gaseous Mo(PH3) (name: (phosphine)molybdenum) was studied in ωB97M-V//ωB97X-D3(BJ) (remark: not checked against measurements; the ion is at best metastable), where its anion vertical detachment energy equals 0.42 eV. Within PBE0-D3(BJ)//ωB97X-D3(BJ), gaseous Mo(NH2) (name: amidomolybdenum) (remark: not checked against measurements) is found to have an anion vertical detachment energy of 0.40 eV.